Simulation summary

crystal, space group, system, theory, substitution energy [eV]
TiTaGe (titanium tantalum germanide), No. 157, "Zr_{Ti} defect, site fraction 1/9", r2SCAN, 0.67